Task: estimate the HSE result for an O vacancy with added 2 F near the interface of amorphous SiO2 on amorphous InGaZnO4 (model 2) (0.5 Å into the a-SiO2 from interface 2) (remark: one site in one model; includes a wider rearrangement of the stack; not checked against measurements).
Answer: Eb (positive = bound) vs. 2 isolated interstitial F atoms 5.4 Å into a-SiO2, EF at the VBM of a-InGaZnO4 2.16 eV, BE (positive if bound) vs. 2 separate interstitial F 5.4 Å into a-SiO2, EF at the a-InGaZnO4 gap centre 4.79 eV and E_bind (>0 if bound) with respect to 2 separate F_i at 5.4 Å inside a-SiO2, EF at the a-InGaZnO4 conduction-band minimum 6.15 eV